Compound & Symmetry & Method & Hole eff. mass (directional harmonic avg.) [m0] \\
\hline
orthorhombic Cs2SiCl3F3 & Fmm2 & r2SCAN+rVV10 & 1.524 \\
tetragonal Bi2Ca4O & I4/mmm & DFT-r2SCAN & 0.230 \\